Formula  Space group  Functional  Shear modulus [GPa]  Young's modulus [GPa]
YCoC  P42/mmc  r2SCAN meta-GGA  68  175
W4TaGeB2  I4/mcm, No. 140  r2SCAN meta-GGA  151  388
Ti3N2  Fddd, No. 70  r2SCAN meta-GGA  108  278
MgBeSi2N4  Pc  r²SCAN+rVV10  134  329
SnIn4Se2S6  Cm, No. 8  r2SCAN meta-GGA  22  59
PbAg2Se3  Cc, No. 9  r2SCAN meta-GGA  10  28
PaLuO4  C2/m, No. 12  r2SCAN meta-GGA  92  240
Au13AgCu8Pd2  P4mm, No. 99  r2SCAN meta-GGA  37  102
InNaGe2N4  Pc, No. 7  r2SCAN meta-GGA  73  187
OsRe3Sc2  P6_3/mmc, No. 194  r2SCAN meta-GGA  73  200
RuC2O2Cl2  C2/c, No. 15  r2SCAN meta-GGA  5  13
PdTe3  P-3m1, No. 164  r²SCAN+rVV10  26  66
Cu9Au2Ge  P4/mmm  r2SCAN meta-GGA  45  124
InCl  Cmcm  r2SCAN meta-GGA  7  19
Y3NiAl3Si2  P-62m  r2SCAN meta-GGA  70  170
MgLiOF  P4/nmm, No. 129  r2SCAN meta-GGA  92  219